Formula, Symmetry, Method, Remark, Energy relative to the P4/nmm structure [meV/atom]
WS3, Pm-3m, DFT (LDA), doubtful, 9.34